First-principles data

Task: estimate the HSE06 hybrid DFT result for a zirconium dopant on a hafnium site neighboring an interstitial copper atom in monoclinic hafnium oxide (P2₁/c).
Answer: total magnetization for charge state q = +3 0 Bohr magnetons, total magnetization for charge state q = +2 1 Bohr magnetons, total magnetization for charge state q = +1 0 Bohr magnetons and total magnetization for charge state q = -1 0 Bohr magnetons

Task: estimate the HSE06 hybrid DFT result for a hafnium–oxygen divacancy in ordered Hf₀.₅Zr₀.₅O₂ (Pc) (ordered alloy structure).
Answer: total magnetization for charge state q = -2 0 Bohr magnetons and total magnetization for charge state q = -3 1 Bohr magnetons

Task: estimate the HSE06 hybrid DFT result for an interstitial hydrogen atom neighboring an interstitial hydrogen atom in monoclinic zirconia.
Answer: total magnetization for charge state q = +2 0 Bohr magnetons, total magnetization for charge state q = 0 0 Bohr magnetons and total magnetization for charge state q = -2 0 Bohr magnetons

Task: estimate the HSE06 hybrid DFT result for a boron dopant on a silicon site neighboring an interstitial hydrogen atom in quartz (silica) (P3₂21) (remark: B_Si–H_i(-2) is lower with its parts further apart; the host may rearrange around B_Si–H_i(-2)).
Answer: total magnetization for charge state q = -2 0 Bohr magnetons